DFT results

| Formula | Case | Theory | Remark | Interatomic Ni-F distance in the activated complex (bond made by the reaction) [Å] | Aluminum-fluorine distance in the transition-state geometry, for the bond that breaks [Å] | Lower bound for the TS imaginary mode (magnitude) [cm-1] |
|---|---|---|---|---|---|---|
| NiAl(110) with 1.1 F per nm² on its terrace | etch step *NiF + *F → NiF2(g) (the Ni is an adatom, and takes F from the terrace), 0.92 nm^2 surface supercell | r²SCAN+rVV10 | the saddle may be that of another motion | 2.84 | 1.70 | 56 |